Simulation summary

According to HSE06@PBE, a two-dimensional crystal of tungsten diselenide (WSe2) (2L, θ = 180°, Se-over-hollow registry) has a theoretical E_gap of 1.85 eV.
At the PBE level, IrPd (Pmmm) ((3+3) SL) shows a theoretical E_gap of 0.00 eV.